DFT results

r2SCAN + SOC predicts that NaAg2 (Fd-3m) (r2SCAN structure) has a mean Fermi velocity of 10.4 ×10⁵ m/s.
r2SCAN + SOC predicts that Zr3Al (Pm-3m) (r2SCAN structure) has a mean Fermi velocity of 4.13 ×10⁵ m/s.